Simulation summary

## YZnGa (Imm2), -2% uniaxial strain along [001]
PBEsol results
N(E) within ~0.2 eV of E_F: 0.629 states/eV per atom
ΔE vs. the undeformed cell: 3.259 meV atom⁻¹
σ (uniaxial, tension positive): -2.482 GPa

## BaAg2Si (P63/mmc)
r2SCAN results
N(E) within ~0.2 eV of E_F: 0.393 states/eV per atom

## PtAu₈ (#139)
PBEsol results
N(E) within ~0.2 eV of E_F: 0.303 states/eV per atom
G_VRH: 28.77 GPa
E_Hill: 82.07 GPa
elastic stiffness constant C11: 228.3 GPa
elastic stiffness constant C12: 152.3 GPa
elastic stiffness constant C13: 175.4 GPa

## rutile VO₂ (#136), shear strain of +0.75% between the [110] and [001] directions
PBEsol results
N(E) within ~0.2 eV of E_F: 0.503 states/eV per atom
spin polarization near the Fermi level: 83.09 %
highest spin moment of any atom: 0.800 Bohr magnetons
ΔE vs. the undeformed cell: 0.228 meV atom⁻¹
shearing stress: 1.011 GPa